## WVS4 (space group P-6m2), -3% biaxial strain in the (0001) plane, other dimensions held
PBE+D3(BJ) results
mean nearest-neighbour distance: 2.351 Å
shortest V–X distance (X in the first shell): 2.316 Å
longest V bond length in the first coordination shell: 2.316 Å

## CdCs₂O₆S₂ (space group R3̄m), at the lattice parameters of Cs₂CdSe₂O₆
DFT (PBEsol) results
mean nearest-neighbour distance: 1.925 Å
average distance from the S site to its 3 nearest neighbors: 1.555 Å

## Cu₃NbTi (space group I4mm), +1.5% [110]/[001] shear strain
DFT (PBEsol) results
mean nearest-neighbour distance: 2.538 Å
shortest Cu–X distance (X in the first shell): 2.478 Å
longest Cu bond length in the first coordination shell: 3.233 Å

## C15 Laves phase TaV₂, +1.6% uniaxial deformation along [111], cell otherwise fixed
DFT (PBEsol) results
mean nearest-neighbour distance: 2.642 Å
shortest Ta–X distance (X in the first shell): 2.925 Å
longest Ta bond length in the first coordination shell: 3.100 Å

## molybdenum diselenide, isolated sheet, both in-plane lattice constants changed by -0.5%
DFT (PBE) results
mean nearest-neighbour distance: 2.537 Å
out-of-plane distance between the outermost atoms: 3.350 Å
shortest Se–X distance (X in the first shell): 2.537 Å
longest Se bond length in the first coordination shell: 2.537 Å

## ordered Sn₀.₅Ge₀.₅O₂ (space group P321), at the lattice parameters of SnSiO₄
DFT (r2SCAN) results
mean nearest-neighbour distance: 1.802 Å
average distance from the Ge site to its 4 nearest neighbors: 1.734 Å

## tungsten dioxide, isolated sheet
DFT (PBEsol) results
mean nearest-neighbour distance: 2.032 Å
out-of-plane distance between the outermost atoms: 2.451 Å
a-axis lattice constant: 2.807 Å
average distance from the O site to its 3 nearest neighbors: 2.032 Å

## ordered PbSe₀.₅S₀.₅ (space group P4̄m2), at the lattice parameters of Hg₂SeS
DFT (r2SCAN) results
mean nearest-neighbour distance: 2.597 Å
average distance from the Pb site to its 4 nearest neighbors: 2.628 Å